With r2SCAN, we obtain for ordered BaHf0.5Ti0.5RhP2 in C222 a DOS within ~0.4 eV of E_F of 0.410 states/eV per atom, an ω_max(Γ) of the simulation cell of 360.6 cm-1 and a mixing enthalpy with respect to I-4m2 BaTiRhP2 and I-4m2 BaHfRhP2 of 6.420 meV atom⁻¹.
Calculations on Mo4SnPN2 in P-6m2 (in the Ti4SnPN2 lattice) with PBEsol yield a DOS within ~0.2 eV of E_F of 0.772 states/eV per atom.
Calculations on NaCaLuH6 in P-6 with r2SCAN yield a formation energy from the elements of -0.62 eV per atom.
With r2SCAN, we obtain for ZnHg4S2Te3 in R3m a V/N of 30.2 Å^3/atom.
With HSE03, we obtain for MgCdPd3Si in R3m a V/N of 16.2 Å^3/atom.
Calculations on ordered Mg0.25Zn0.75Se in Pm with PBEsol yield a formation energy from the elements of -0.79 eV per atom.
With r2SCAN, we obtain for Ba2Zn4Bi3P in C222 (remark: without LO-TO splitting) a top zone-centre optical mode of 199 cm-1.
With TM, we obtain for ordered PbS0.2Se0.6Te0.2 in R3m (remark: doubtful) an effective mass of electrons of 0.15 m_0.
With HSE06, we obtain for Rh5Ru in P4/mmm a calculated band gap of 0.00 eV.
With r2SCAN, we obtain for Zn2SiO4 in Imma (remark: without LO-TO splitting) a top zone-centre optical mode of 767 cm-1.
With PET-OMat-S+D3(BJ) (machine-learned potential), we obtain for NaBeP in P4/nmm (remark: without LO-TO splitting) a top zone-centre optical mode of 598 cm-1.
Calculations on NaAgAsCl6 in C2 with SevenNet-l3i5 (machine-learned potential) (remark: without LO-TO splitting) yield a top zone-centre optical mode of 248 cm-1.